Simulation summary

1. Si vacancy near the SiO₂/4H-SiC interface, with SiO₂ on both polar faces, d = 3.2 Å into 4H-SiC, interface 1: SiO₂/Si-face 4H-SiC(0001): r2SCAN meta-GGA (remark: one site in one model; the same calculation in HSE06 missed its lab check) thermodynamic charge-state transition energy (-1/-2) measured from the valence band top of 4H-SiC 1.72 eV, thermodynamic charge-state transition energy (-2/-3) measured from the valence band top of 4H-SiC 2.39 eV